Computed values

formula, symmetry, case, theory, remark, result
PbSi₄C₅, "I-4, tetragonal", -, DFT (PBEsol), -, volume 11.5 Å³/atom
SiS2-type BeCl₂, -, +3% strain applied along the [001] axis, PET-OMAD-S+D3(BJ) (machine-learned potential), -, ΔE vs. the undeformed cell 4.149 meV/atom; uniaxial tensile stress (negative in compression) 2.130 GPa
InGaZnO4, R3m, "-1.5% uniaxial strain along [11-20], other dimensions held", DFT (PBEsol), -, mean nearest-neighbor separation 1.975 Å; d_min(Zn–first shell) 1.961 Å; longest center-to-vertex distance in the Zn coordination polyhedron 1.985 Å
W₂SnS₆, "P3m1, trigonal", [1-100]–[11-20] shear strain: +4.5%, DFT-LDA, -, electronic density of states near the Fermi level (within about 0.2 eV) 0.150 states/eV per atom; ΔE vs. the undeformed cell 8.090 meV/atom; shear stress τ 3.174 GPa
PbSnBi₂, "R3m, rhombohedral", at a pressure of 4 GPa, r2SCAN meta-GGA, -, electronic density of states near the Fermi level (within about 0.2 eV) 0.468 states/eV per atom; average band velocity magnitude at EF 10.75 10⁵ m/s
L1₂-ordered Pt₃Ag, -, +1.5% biaxial (110) strain at constant perpendicular cell length, PET-OMat-S (machine-learned potential), without LO-TO splitting, maximum zone-center phonon frequency (no LO-TO splitting) 178 cm^-1
FeCo3Ni, Cm, -0.75% biaxial strain in the (001) plane, DFT (PBEsol), -, total magnetic moment per atom 1.58 μ_B/atom
GeSi₂C₃, "P6₃mc, hexagonal", -, DFT (PBE), -, volume 11.0 Å³/atom